We ran MACE-MPA-0 (machine-learned potential) on MnHgTe$_2$ (P$\bar{4}$m2) (remark: not the ground state) and found that its lowest ω$_{opt}$(Γ) (< 0 if imaginary) is 40.88 1/cm. When BiSbTe$_2$ (P3m1) (-1.2% biaxial strain in the (0001) plane) is calculated with PBE+D3(BJ), the lowest ω$_{opt}$(Γ) (< 0 if imaginary) is 21.49 1/cm. We ran DFT (PBEsol) on manganese(II) metasilicate (R$\bar{3}$) and found that its lowest ω$_{opt}$(Γ) (< 0 if imaginary) is 173.2 1/cm. When MnFe (P4/mmm) (+2.4% uniaxial strain along [001], other dimensions held) is calculated with MEAM (force field), the lowest ω$_{opt}$(Γ) (< 0 if imaginary) is 128.1 1/cm. We ran PET-OMAD-S (machine-learned potential) on ZrTiSiGe (Pm) and found that its lowest ω$_{opt}$(Γ) (< 0 if imaginary) is 103.2 1/cm. We ran SevenNet-l3i5 (machine-learned potential) on ZrWMo$_2$N$_4$ (P$\bar{3}$m1) and found that its lowest ω$_{opt}$(Γ) (< 0 if imaginary) is 60.95 1/cm. When cubic perovskite PbMoO$_3$ is calculated with DFT (PBEsol), the lowest ω$_{opt}$(Γ) (< 0 if imaginary) is 45.97 1/cm. We ran DFT (PBE) on Sn3SiO8 (R-3) (on the lattice of Sn3GeO8) and found that its lowest ω$_{opt}$(Γ) (< 0 if imaginary) is 87.12 1/cm.